First-principles data

r2SCAN run on SnGaZn2Pd4 [P4/mmm], Ni substituting for Zn (14-fold site), substituted fraction x = 1/8 finished: ΔE_sub = 0.48 eV
PET-OMAD-S+D3(BJ) (machine-learned potential) run on SnAg3Y3Se8 [R-3m], Pb substituting for Ag, substituted fraction x = 1/6 finished: ΔE_sub = -0.70 eV